Calculated properties

C8H18N2NiO6 (P21)
functional: r²SCAN+rVV10
field gradient Vzz (Ni): -1.42 ×10²¹ V/m²
field gradient's asymmetry (Ni): 0.21
quadrupole coupling size (Ni): 5.58 MHz
highest NQR line (Ni): 2.81 MHz

TaMn3Ni12 (P4/mmm)
functional: r²SCAN
field gradient Vzz (Ta): 0.19 ×10²¹ V/m²
field gradient's asymmetry (Ta): 0.00
quadrupole coupling size (Ta): 14.5 MHz
highest NQR line (Ta): 3.11 MHz

ordered Ba0.25Sr0.25Ca0.5Te (P2/m)
functional: r²SCAN+rVV10
field gradient Vzz (Ba): -1.30 ×10²¹ V/m²
field gradient's asymmetry (Ba): 0.56
quadrupole coupling size (Ba): 7.40 MHz
highest NQR line (Ba): 3.89 MHz
field gradient Vzz (Sr): -0.69 ×10²¹ V/m²
field gradient's asymmetry (Sr): 0.34

Ba2PtSn (P21/m)
functional: r²SCAN
field gradient Vzz (Sn): 4.79 ×10²¹ V/m²
field gradient's asymmetry (Sn): 0.76

RhSbS (P213)
functional: r²SCAN
field gradient Vzz (Rh): -2.85 ×10²¹ V/m²
field gradient's asymmetry (Rh): 0.00
field gradient Vzz (Sb): 39.4 ×10²¹ V/m²
field gradient's asymmetry (Sb): 0.00
quadrupole coupling size (Sb): 517 MHz
highest NQR line (Sb): 155 MHz

HfVB4 (P6/mmm)
functional: r²SCAN
field gradient Vzz (Hf): 12.5 ×10²¹ V/m²
field gradient's asymmetry (Hf): 0.00
quadrupole coupling size (Hf): 1022 MHz
highest NQR line (Hf): 219 MHz
field gradient Vzz (V): -0.38 ×10²¹ V/m²
field gradient's asymmetry (V): 0.00

Ag2SnSe2S (Cmc21)
functional: r²SCAN+rVV10
field gradient Vzz (S): -11.8 ×10²¹ V/m²
field gradient's asymmetry (S): 0.66
quadrupole coupling size (S): 19.8 MHz
highest NQR line (S): 10.6 MHz

Ca2AgAl7 (P4mm)
functional: r²SCAN
field gradient Vzz (Ag): -6.78 ×10²¹ V/m²
field gradient's asymmetry (Ag): 0.00

Co2Fe3Sn(PO4)6 (P1)
functional: r²SCAN+U
field gradient Vzz (Sn): 1.57 ×10²¹ V/m²
field gradient's asymmetry (Sn): 0.67

Na6InBr8 (Fm-3m)
functional: r²SCAN+rVV10
field gradient Vzz (Na): -0.019 ×10²¹ V/m²
field gradient's asymmetry (Na): 0.87
quadrupole coupling size (Na): 0.048 MHz
highest NQR line (Na): 0.027 MHz
field gradient Vzz (In): 0.034 ×10²¹ V/m²
field gradient's asymmetry (In): 0.00

NiTiAsO6 (P-31c)
functional: r²SCAN+U
field gradient Vzz (O): 8.95 ×10²¹ V/m²
field gradient's asymmetry (O): 0.48
quadrupole coupling size (O): 5.54 MHz
highest NQR line (O): 1.60 MHz

Tl2InNpI6 (R3)
functional: r²SCAN+U
field gradient Vzz (In): 0.83 ×10²¹ V/m²
field gradient's asymmetry (In): 0.00
quadrupole coupling size (In): 15.4 MHz
highest NQR line (In): 2.57 MHz